Q: What does rev-vdW-DF2 give for an adatom of Cl on free-standing monolayer MoS2 (2H) under 4% biaxial tension?
A: The stable defect charge q (EF = midgap) is 0.00 e.